{"formula": "Ac₂O₂S", "sg": "I4/mmm", "xc": "GW (G₀W₀@r2SCAN)", "calculated E_gap [eV]": 4.46}
{"formula": "Rb2PtAs2", "sg": "Cmcm", "xc": "r2SCAN+rVV10", "calculated E_gap [eV]": 0.00}
{"formula": "SnRh₂Mg", "sg": "Fm3̄m", "xc": "DFT (r2SCAN)", "net magnetic moment μ [μB/atom]": 0.00}
{"formula": "MgCN₂ (magnesium carbodiimide)", "sg": "R3̄m", "xc": "r2SCAN, from the elastic constants", "compressional wave speed in the polycrystal [km/s]": 7.73, "polycrystalline shear wave velocity vs [km/s]": 3.53, "ΘD (elastic) [K]": 447}